Simulation summary

crystal  case  theory  remark  result
bare Au(111)  ordered monolayer of the alkyne C10H18 (R-C≡CH → RCC* + ½ H2, R = octyl), 5.49 molecules per nm², 2 per cell  rev-vdW-DF2  this kind of calculation missed its lab check; such tilts were far too large; without the herringbone reconstruction  mean tilt of the tails from the surface normal 17.5 degrees
gas-phase ligand exchange NiCp2 + AlCl3 → NiCpCl + AlCpCl2  -  transition-state theory with Eckart tunneling on PW6B95-D3(BJ)//ωB97X-D3(BJ)  not checked against measurements; in ωB97M-V at 300 °C it's limited by the products' separation, so only an upper bound; overstated, as the saddle lies below the reactants  log10 of the rate constant in cm³ molecule⁻¹ s⁻¹ (100 °C, high-pressure limit) -15.5; log10 of the rate constant in cm³ molecule⁻¹ s⁻¹ (200 °C, high-pressure limit) -13.9; log10 of the rate constant in cm³ molecule⁻¹ s⁻¹ (300 °C, high-pressure limit) -13.0; log10 of the rate constant in cm³ molecule⁻¹ s⁻¹ (400 °C, high-pressure limit) -12.7
gas-phase negative-ion formation process CF + e⁻ → F + C⁻  -  B2GP-PLYP-D3(BJ)//ωB97X-D3(BJ)  not checked against measurements  thermochemical threshold energy at 0 K 4.41 eV
single Na adatom on a free-standing pristine 1T-HfS₂ monolayer  landing site, 48 atoms in the sheet supercell  HSE06+rVV10 on r2SCAN+rVV10 geometries  the spin state depends on the k-mesh  highest filled level relative to the vacuum (on the atom's side) -4.33 eV; lowest empty level relative to the vacuum (on the atom's side) -4.08 eV
gas-phase reaction Al(CH3)ClI → AlI + CH3Cl  -  transition-state theory on ωB97M(2)//PBE0-D3(BJ) with Lindemann falloff  the same calculation in ωB97M-V missed its lab check on main-group rates; the program warned about an electronic state  log10 of the rate constant in s⁻¹ (300 °C, in 100 Pa of N2) -26.3
interstitial H at the RuAl(110)/N-terminated TiN(111) interface  1.64 nm² of interface per solute atom, surface cell ratio 13:21, relative rotation 11.3°, residual TiN strain 1.7% / -1.2%  RPBE  the same calculation in r2SCAN missed its lab check; an idealized interface, with no sites tried inside the TiN  Rice-Wang change in the work of separation per solute atom (negative if embrittling) (solute on the TiN fracture surface) -1.39 eV
gaseous AlMe2(AsH3)  name: (arsine)dimethylaluminium  ωB97M-V without VV10//ωB97X-D3(BJ)  -  dipole moment 2.74 D
free pair of neutral carbon and silver atoms  lowest state identified, atoms colliding head-on, vs. initial relative kinetic energy  scalar-relativistic MP2  not checked against measurements  distance of closest approach (at 1000 eV) 0.4127 Å; distance of closest approach (at 3000 eV) 0.2656 Å
aqueous conversion of [Ti(C6H4NO2)(OH)3(H2O)] (distorted octahedral, singlet, ligand bound by 1 carboxyl O and 1 ring N) to [Ti(C6H4NO2)(OH)3] (trigonal bipyramidal, singlet, ligand bound by 1 carboxyl O and 1 ring N)  balanced by liquid water; ligand, in any protonation state: picolinate  PBE0-D3(BJ)/SMD//B3LYP-D4 with no outer waters  not checked against measurements  standard Gibbs energy change at 25 °C 1.0 kJ/mol
gas-phase abstraction Mo(N(CH3)2)4 + H → Mo(CH3NCH2)(N(CH3)2)3 + H2  -  ωB97X-D3(BJ)  -  activation entropy at 298 K and 1 bar (from separated reactants, doublet path) -118.1 J/(mol K); zero-point contribution to the activation enthalpy (from separated reactants, doublet path) 17.2 kJ/mol
otherwise H-covered Si(110)  reaction SiCl3* + H* → SiCl2* + HCl(g) (elimination from an adsorbed fragment; the group's Cl leaves with the other site's H, and its Si atom bonds to that site) at two bonded surface atoms (Si-SiCl3 and Si-H), 1.25 nm² cell  transition-state theory on HSE06-D3(BJ)//r2SCAN+rVV10 with a CCSD(T) cluster correction  not checked against measurements  log10 of the rate constant of crossing the barrier in s⁻¹ (400 °C) -11.1; log10 of the rate constant of crossing the barrier in s⁻¹ (600 °C) -5.4; log10 of the rate constant of crossing the barrier in s⁻¹ (800 °C) -1.9; log10 of the rate constant of crossing the barrier in s⁻¹ (1000 °C) 0.6
clean platinum (111) surface  tetrakis(dimethylamido)hafnium adsorbed on a full inhibitor layer of bis(dimethylamino)dimethylsilane (bound by SiMe2(NMe2)2 → SiC6H17N2* + ½ H2; 1.2 per nm²), less one molecule per cell,, 1.67 nm² periodic slab model  rev-vdW-DF2//r2SCAN+rVV10  not checked against measurements  molecular adsorption energy (negative if bound) -2.65 eV
gas-phase dissociative ionization e⁻ + BF3(NCMe) → BF2(NCMe)⁺ + F + 2 e⁻  NCMe: acetonitrile  PBE0-D3(BJ)//ωB97X-D3(BJ)  not checked against measurements  thermochemical threshold energy at 0 K 12.13 eV
adlayer of acac on Si-terminated NiSi2(111)  1.54 nm² cell, acac: acetylacetonate  rev-vdW-DF2  -  work function (0.7 per nm²) 3.86 eV; mean Bader charge per adsorbate (0.7 per nm²) -1.04 e; work function (1.3 per nm²) 3.48 eV; mean Bader charge per adsorbate (1.3 per nm²) -1.16 e; work function (2.0 per nm²) 3.20 eV; mean Bader charge per adsorbate (2.0 per nm²) -1.18 e
wurtzite AlN alloyed with B at 4.17% of the cation sites  (0001) layer biaxially strained by +2%, one quasi-random Al₄₆B₂N₄₈ structure, one polar domain  DFT (LDA)  the same calculation in r2SCAN+rVV10 missed its lab check  piezoelectric constant d33,f of a clamped film (along its normal) 6.52 pm/V
InGaZnO₄ in the amorphous phase  Zn atom (bonded to 5 O; 3.86 Å from the defect) at an O vacancy (charge 0; the missing O was bonded to 1 In and 2 Ga; nearest metals Ga at 1.9 Å, In at 2.2 Å, Ga at 3.0 Å, In at 3.0 Å and Zn at 3.5 Å)  DFT (r2SCAN)  not checked against measurements; a learned potential made the glass; includes a lasting rearrangement of the glass; with the core hole its sign may differ  initial-state Zn 1s binding-energy shift (relative to its element's mean in the defect-free film) 0.08 eV; initial-state Zn 1s binding-energy shift (relative to the same atom without the defect) 0.11 eV